Calculated properties

crystal  symmetry  system  functional  remark  result
VMn₃Se₆  R-3, no. 148  ε_biax = +1.6% in the (0001) plane  SevenNet-0 (machine-learned potential)  -  energy relative to the unstrained structure 2.814 meV per atom; mean in-plane normal stress in the tension-positive convention 1.353 GPa
Hg2Be2SeTe3  P3m1  +1.6% biaxial strain in the (10-10) plane  GGA-PBEsol  -  energy relative to the unstrained structure 3.895 meV per atom; mean in-plane normal stress in the tension-positive convention 1.483 GPa
GaAl5P4As2  Cm  +2% biaxial strain in the (001) plane  GFN1-xTB (tight binding)  -  energy relative to the unstrained structure 6.074 meV per atom; mean in-plane normal stress in the tension-positive convention 2.168 GPa
pyrite-type plumbic oxide  -  ε_biax = +0.5% in the (001) plane  r²SCAN  -  energy relative to the unstrained structure 0.338 meV per atom; mean in-plane normal stress in the tension-positive convention 1.061 GPa
CaLa₂Ag₆  P6/mmm, no. 191  -2.4% axial strain in the [11-20] direction  PET-OMat-S (machine-learned potential)  -  energy relative to the unstrained structure 1.965 meV per atom; axial stress under uniaxial loading (tensile positive) -0.999 GPa
Cd₄Zn₂S₃Te₃  Cm, no. 8  ε_biax = +1% in the (001) plane  r²SCAN  -  energy relative to the unstrained structure 1.491 meV per atom; mean in-plane normal stress in the tension-positive convention 0.958 GPa
scandium sesquiselenide  Fddd, no. 70  ε_biax = +1% in the (001) plane  PET-OMAD-S (machine-learned potential)  -  energy relative to the unstrained structure 1.432 meV per atom; mean in-plane normal stress in the tension-positive convention 0.975 GPa
RuO4  C2/c  +2% biaxial strain in the (001) plane, other dimensions held  rev-vdW-DF2  -  energy relative to the unstrained structure 0.101 meV per atom; mean in-plane normal stress in the tension-positive convention 0.477 GPa
Sc₅RhPd₄  P4/mmm, no. 123  under biaxial strain of +2% in the (100) plane, other dimensions fixed  GGA-PBEsol  doubtful  energy relative to the unstrained structure 11.72 meV per atom
ZnSnP₁₄  Pnma, no. 62  -3% axial strain in the [010] direction  HSE  doubtful  energy relative to the unstrained structure 11.32 meV per atom
CaSbO₃  R-3, no. 148  +3% shear, axes [11-20] and [0001]  vdW-DF2  -  energy relative to the unstrained structure 1.879 meV per atom; tangential stress 1.292 GPa
Ta₆Al₇  R-3m, no. 166  ε = -3% along [11-20], all other strain components zero  EAM (force field)  -  energy relative to the unstrained structure 8.807 meV per atom; axial stress under uniaxial loading (tensile positive) -5.480 GPa
Ag₃NO₃Se  R3c, no. 161  +0.5% axial strain in the [1-100] direction  GGA-PBEsol  -  energy relative to the unstrained structure 0.027 meV per atom; axial stress under uniaxial loading (tensile positive) 0.136 GPa
Zr₂Co₂Ni  Immm, no. 71  ε_biax = -0.8% in the (001) plane  MACE-MPA-0 (machine-learned potential)  -  energy relative to the unstrained structure 1.596 meV per atom; mean in-plane normal stress in the tension-positive convention -2.123 GPa
Ag₂HgSiSe₂Te₂  Pm, no. 6  -1.2% axial strain in the [001] direction  MACE-MPA-0 (machine-learned potential)  -  energy relative to the unstrained structure 0.434 meV per atom; axial stress under uniaxial loading (tensile positive) -0.384 GPa
GaAl5As4Sb2  P3m1  +5.4% shear strain between [0001] and [1-100]  MACE-MPA-0 (machine-learned potential)  -  energy relative to the unstrained structure 5.870 meV per atom; tangential stress 1.367 GPa
oxalonitrile  Pbca, no. 61  ε_biax = +2% in the (001) plane  PET-OMat-S+D3(BJ) (machine-learned potential)  -  energy relative to the unstrained structure 0.594 meV per atom; mean in-plane normal stress in the tension-positive convention 0.212 GPa
Hg₄Se₃Te  R3m, no. 160  ε_biax = +2% in the (0001) plane  OFR2  -  energy relative to the unstrained structure 5.689 meV per atom; mean in-plane normal stress in the tension-positive convention 1.497 GPa
TaCoNi₂  Amm2, no. 38  ε_biax = +1.5% in the (001) plane  EAM (force field)  -  energy relative to the unstrained structure 5.494 meV per atom; mean in-plane normal stress in the tension-positive convention 4.786 GPa
hexagonal lanthanum sesquioxide  P-3m1, no. 164  +1.2% shear, axes [0001] and [1-100]  WC  -  energy relative to the unstrained structure 0.542 meV per atom; tangential stress 0.883 GPa
HfZr₂S₂Te₄  Cm, no. 8  under biaxial strain of +2.4% in the (001) plane, other dimensions fixed  r²SCAN+D3(BJ)  -  energy relative to the unstrained structure 10.39 meV per atom; mean in-plane normal stress in the tension-positive convention 2.489 GPa
silicon(IV) oxide  P2₁, no. 4  +1.5% shear, axes [100] and [010]  PET-MAD-S 1.6 (machine-learned potential)  -  energy relative to the unstrained structure 0.291 meV per atom; tangential stress 0.417 GPa
MnPt₃Ni₄  P4/mmm, no. 123  under biaxial strain of +1% in the (001) plane, other dimensions fixed  PET-OMat-S (machine-learned potential)  not the ground state  energy relative to the unstrained structure 3.488 meV per atom; mean in-plane normal stress in the tension-positive convention 4.203 GPa
Cu₂SiSe₃  Cc, no. 9  under biaxial strain of +2.25% in the (010) plane, other dimensions fixed  r²SCAN  doubtful  energy relative to the unstrained structure 9.725 meV per atom
TiSSe  I2₁2₁2₁, no. 24  ε = +2% along [010], all other strain components zero  PET-MAD-S 1.6+D3(BJ) (machine-learned potential)  -  energy relative to the unstrained structure 0.759 meV per atom; axial stress under uniaxial loading (tensile positive) 0.451 GPa
ZrTiS₄  P2/m, no. 10  under biaxial strain of +3% in the (100) plane, other dimensions fixed  r²SCAN+D3(BJ)  -  energy relative to the unstrained structure 19.17 meV per atom; mean in-plane normal stress in the tension-positive convention 4.800 GPa
C7H6FN3O4S2  P1  +2.4% biaxial strain in the (001) plane  r²SCAN+D3(BJ)  -  energy relative to the unstrained structure 0.736 meV per atom; mean in-plane normal stress in the tension-positive convention 0.456 GPa
CaAl2As2  R-3m  +5.4% shear strain between [1-100] and [11-20]  LDA  -  energy relative to the unstrained structure 10.39 meV per atom; tangential stress 2.712 GPa
α-niobium(IV) oxide  -  ε_biax = +1% in the (001) plane  MACE-MPA-0 (machine-learned potential)  -  energy relative to the unstrained structure 2.100 meV per atom; mean in-plane normal stress in the tension-positive convention 2.731 GPa
Fe₂Co₂Pd₃  R3m, no. 160  ε_biax = +0.8% in the (0001) plane  EAM (force field)  -  energy relative to the unstrained structure 1.603 meV per atom; mean in-plane normal stress in the tension-positive convention 2.421 GPa
CaPb₃Ge₂O₈  C2, no. 5  -1% axial strain in the [010] direction  r²SCAN  -  energy relative to the unstrained structure 0.553 meV per atom; axial stress under uniaxial loading (tensile positive) -1.186 GPa
Ba₂SeH₂  I4/mmm, no. 139  -0.8% axial strain in the [100] direction  GGA-PBEsol  -  energy relative to the unstrained structure 0.375 meV per atom; axial stress under uniaxial loading (tensile positive) -0.578 GPa